Computed values

With r2SCAN meta-GGA, we obtain for a (10-2)-oriented surface of Na3BO4 (P21/c, #14) a surface energy of 0.49 J/m2.
Calculations on the (011) surface of YOsIr (Amm2) with r2SCAN meta-GGA yield a surface energy of 2.22 J/m2.
With r2SCAN meta-GGA, we obtain for a (001)-oriented surface of BiCu16Hg8Si7Te31I (Cm, #8) a surface energy of 0.34 J/m2.
With r2SCAN meta-GGA, we obtain for a (130)-oriented surface of Mg2VB5 (Cmcm, #63) a surface energy of 1.97 J/m2.